First-principles data

AgCu2PSe4 (I-42m, tetragonal) by r²SCAN, quasi-harmonic to first order => thermal expansion along c at 300 K by r2SCAN -3.4 10⁻⁶/K
β′-MoO3 (P21/c, monoclinic) by DFT-r2SCAN => shear modulus 42 GPa, Young's modulus 89 GPa
ScMoSi (scandium molybdenum silicide) (P4/nmm, tetragonal) by DFT-r2SCAN => spin polarisation of the current, negative for the minority spin -4 %, lowest plasma frequency of any direction 3.34 eV, highest plasma frequency of any direction 4.58 eV, resistivity times mean free path 13.7 10⁻¹⁶ Ω m², resistivity times mean free path, along the best axis 11.9 10⁻¹⁶ Ω m², resistivity times mean free path, along the worst axis 19.3 10⁻¹⁶ Ω m²
TaRu6Al5 intermetallic (Cmmm, orthorhombic) by DFT-r2SCAN => ratio of the second-greatest to the greatest of the three principal plasma energies 0.95, share of sunlight that a flat surface absorbs 46 %, transmittance of daylight through a film 200 nm thick 0.00 %, plasmonic quality −ε1/ε2 at 555 nm 0.00, reflectance at 555 nm 35 %, contrast of the reflectance between polarisations at 555 nm 4 points
Gd2GaSbO7 (Imma, orthorhombic), compare: mixture by RPBE against the same mixture relaxed again => energy in RPBE above the mixture of its competing phases 9 meV per atom
Mn4RuAl5 intermetallic (P4/m, tetragonal), (110) surface plane by DFT-r2SCAN => surface energy 2.02 J/m²
ordered MgTe0.5Se0.5 (P-4m2, tetragonal) by Boltzmann equation in r²SCAN => share of the lattice thermal conductivity that is tunnelling between modes at 300 K by the Boltzmann equation in r2SCAN 0.26 %, ratio of the best direction's lattice thermal conductivity to the worst's at 300 K by the Boltzmann equation in r2SCAN 1.23, lattice thermal conductivity in its worst direction at 300 K by the Boltzmann equation in r2SCAN 12.74 W/(m K), mean width of the phonons, as a share of their frequency, at 300 K by the Boltzmann equation in r2SCAN 0.69 %, mean lattice thermal conductivity in r2SCAN at 300 K 14.7 W/(m K)
AgCuAl2Te4 (silver copper aluminum telluride) (I-4, tetragonal) by r²SCAN+rVV10 => lattice thermal conductivity in its best direction at 300 K by the Boltzmann equation in r2SCAN 4.18 W/(m K)